First-principles data

compound & case & method & remark & result \\
\hline
amorphous oxide of In and Zn in the atomic ratio 1:5 & Zn atom (neighbours O at 1.91, 1.96, 2.01 and 2.02 Å; nearest metal In at 2.86 Å; 4.79 Å from the defect) at an O vacancy (charge +1; the missing O was bonded to 4 Zn; nearest metals Zn at 1.8 Å, Zn at 2.1 Å, Zn at 2.3 Å, Zn at 2.6 Å and Zn at 3.6 Å) & r²SCAN & a learned potential made the glass; it may ionize in a larger cell; this form is never the stable one in HSE06 & s-like net spin within the atom's PAW radius 0.004 electrons; p component of the local spin magnetization in the PAW sphere 0.003 electrons; local d spin magnetization in the PAW sphere 0.002 electrons \\
a-Ga₂O₃ & O atom (bonded to 2 Ga; 1.63 Å from the defect) at interstitial H (charge +1; as a hydroxyl; nearest metals Ga at 2.4 Å, Ga at 2.4 Å, Ga at 2.7 Å, Ga at 2.7 Å and Ga at 2.7 Å) & LAK on r2SCAN geometries & such values missed their lab check; a learned potential made the glass & ¹⁷O quadrupolar coupling constant C_Q -4.94 MHz \\
the gas-phase reaction MoOCl4 + C6H5OH → MoO(OC6H5)Cl3 + HCl & second reactant: a molecular model of a phenolic hydroxyl; surface modeled: an oxidised carbon mask, or a resist & ωB97M-V//ωB97X-D3(BJ) & not checked against measurements & enthalpy of activation at 298 K (singlet pathway, from separated reactants) 11.8 kJ mol⁻¹ \\
Ag on Mo's site in amorphous MoN & mean over sites & r²SCAN & not checked against measurements; a learned potential made the glass; some hops end in hardly any well; some hops differ from the host atom's; only 1 site gave a value; sites were chosen for an easy hop of the host's atom & ΔEa vs Mo self-diffusion, vacancy hop (barrier difference − binding) -2.52 eV \\
O3≡Ge• dangling bond near the GeO₂/Ge(001) interface & 3.6 Å from interface 2 on the amorphous GeO₂ side & HSE06 & one site in one model & net spin polarization N↑ − N↓ in charge state 0 1 μ_B; closest-neighbor bond length of the Ge atom, to O, charge state 0 1.748 angstrom; IAO charge of the Ge atom, charge state 0 1.24 e; maximum on-site spin moment from Hirshfeld partitioning, on Ge, charge state 0 0.56 μ_B \\
interstitial O in a stack of amorphous SiO₂ sandwiched between Ru(0001) electrodes, with an excess of 1.1 O per nm² & distance to the outermost electrode plane 1.1 Å, interface 2, sheet density 10.5×10¹³ cm⁻² & HSE06 & one site in one model; its own relaxation would lower it; run without spin; not checked against measurements & E_form (EF = electrode Fermi level, μ referenced to molecular O₂) -2.87 eV \\
gaseous PtMe3(OH) & name: hydroxotrimethylplatinum & ωB97X-D3(BJ) & - & vibrational zero-point energy 3.392 eV \\
polar o-HfO₂ with 6.25% of the cations replaced by Gd and 1.56% of the O sites left vacant as compensation & all stresses relaxed to zero, one SQS model Hf₃₀Gd₂O₆₃, homogeneous (not domain-wall) switching with polar and spacer layers swapped & r2SCAN+rVV10 & another path to the same state is lower; 4f levels left out & volume per cation at the transition state 35.58 Å3; calculated bandgap (at the transition state) 3.96 eV \\